Calculated properties

compound, case, method, average N–N bond length over 3 bonds to the defect N [Å]
wurtzite aluminum nitride, "N-on-Al antisite (N_Al), q = +1, point group Cs", PBEsol at r²SCAN's lattice, 1.476